Computed values

YWC2 (Pnma), r2SCAN structure, axes b < a < c / r²SCAN + spin-orbit coupling / product ρλ of resistivity and mean free path (constant mean free path, along a) 35.5 ×10⁻¹⁶ Ω m² / product ρλ of resistivity and mean free path (constant mean free path, along b) 17.2 ×10⁻¹⁶ Ω m² / product ρλ of resistivity and mean free path (constant mean free path, along c) 22.1 ×10⁻¹⁶ Ω m² / product ρλ of resistivity and mean free path (constant mean free path, from the conductivity's mean over directions) 22.8 ×10⁻¹⁶ Ω m²
Cu<sub>4</sub>Zr<sub>3</sub>Si<sub>6</sub> (#139), r2SCAN structure / r²SCAN + spin-orbit coupling / product ρλ of resistivity and mean free path (constant mean free path, along a) 19.1 ×10⁻¹⁶ Ω m² / product ρλ of resistivity and mean free path (constant mean free path, along c) 52.5 ×10⁻¹⁶ Ω m² / product ρλ of resistivity and mean free path (constant mean free path, from the conductivity's mean over directions) 24.2 ×10⁻¹⁶ Ω m²